Simulation summary

GdZnGe (space group No. 194) was studied in r2SCAN, where its negative of the reaction energy for N2 uptake equals 2.84 eV per molecule and its N2 uptake by weight in the first reaction step equals 3.2 %.